DFT results

gas-phase dissociation CH3C≡CH → C2H + CH3, parent molecule: propyne by B2GP-PLYP-D3(BJ)//ωB97X-D3(BJ) (remark: not checked against measurements) => bond dissociation energy at 0 K 5.48 eV